First-principles data

Crystal  Space group  Functional  N(E) within ~0.4 eV of EF [states/eV per atom]  Alloy formation enthalpy from the R3m parent compounds Ba2IrAl and Ba2IrGa [meV per atom]
monoclinic GaAlIr2Ba4  Pm  HSE06 hybrid DFT  0.784  -0.893